First-principles data

Formula  Case  Method  Remark  Result
CH3CH2NCH2 adsorbed on Al-terminated Ni2Al3(10-11)  -  optB88-vdW//rev-vdW-DF2  the same calculation in rev-vdW-DF2 missed its lab check  adsorption energy (negative if bound) -2.65 eV; formation energy (against CH4(g), NH3(g) and H2(g)) 0.96 eV
atomic N adsorbed on 4H-SiC(000-1), with one H on each top C atom  coverage 1.02 per nm²  rev-vdW-DF2//r2SCAN+rVV10  not checked against measurements; a bond of the surface opens  adsorption energy (negative if bound) -2.37 eV; adsorption energy (against half a free N2 molecule) 2.78 eV
N2O adsorbed on Rh(111) precovered with 9.9 O per nm²  1.01 nm² cell  optB88-vdW//rev-vdW-DF2  the same calculation in rev-vdW-DF2 missed its lab check on clean surfaces; the search may have missed a lower arrangement of the layer  adsorption energy (negative if bound) -0.30 eV
Co(CH2CHCH2)(CO)3 adsorbed on Co/Si-terminated CoSi(100) precovered with 14.1 Si per nm²  1.56 nm² cell  rev-vdW-DF2  this method missed its lab check on clean surfaces; the surface itself rearranges  adsorption energy (negative if bound) -0.93 eV
CH3C(CH2)OH adsorbed on Al/Ru-terminated RuAl(110)  -  rev-vdW-DF2  this method missed its lab check  adsorption energy (negative if bound) -1.41 eV; formation energy (against CH4(g), H2O(g) and H2(g)) 1.94 eV
SF6 on unpassivated hexagonal La2O3(0001)  intact molecule, surface coverage 0.83 nm^-2  ωB97M-V//r2SCAN+rVV10  not checked against measurements; at best metastable, as a reacted form is lower in r2SCAN+rVV10  adsorption energy (negative if bound) -0.30 eV
aniline adsorbed on TiN(111), with a full layer of F in the places of the next N  intact molecule, surface coverage 1.08 nm^-2  rev-vdW-DF2  not checked against measurements; an idealized termination  adsorption energy (negative if bound) -0.45 eV
BF3 on a free-standing WS2 monolayer  intact molecule, surface coverage 0.72 nm^-2  ωB97M-V//r2SCAN+rVV10  not checked against measurements  adsorption energy (negative if bound) -0.26 eV
Sc(acac)3 adsorbed on Al/Sc-terminated Al3Sc(111) precovered with 15.3 Al per nm²  2.03 nm² cell, acac: acetylacetonate  optB88-vdW//rev-vdW-DF2  the same calculation in rev-vdW-DF2 missed its lab check on clean surfaces; the surface itself rearranges; an adsorbed state may be short-lived  adsorption energy (negative if bound) -2.47 eV
IrCl(CO)3 adsorbed on Ir(111) precovered with 7.8 Si per nm²  1.03 nm² cell  r2SCAN+rVV10//rev-vdW-DF2  the same calculation in rev-vdW-DF2 missed its lab check on clean surfaces; a bond is so stretched that an adsorbate may be little more than its pieces; it may split as it lands  adsorption energy (negative if bound) -3.25 eV; change in adsorption energy from the clean surface (positive if weaker) 0.70 eV
Si2H6 on fluorinated bixbyite In2O3(111) (3.4 bridging F/nm²)  intact molecule, surface coverage 0.56 nm^-2  HSE06-D3//r2SCAN+rVV10  not checked against measurements; at best metastable, as a reacted form is lower in r2SCAN+rVV10; a bond of the surface opens  adsorption energy (negative if bound) -0.91 eV
CF2 adsorbed on fluorinated MgO(111) with 13.1 bridging F per nm²  intact molecule, surface coverage 1.09 nm^-2  HSE06-D3//r2SCAN+rVV10  not checked against measurements  adsorption energy (negative if bound) -0.15 eV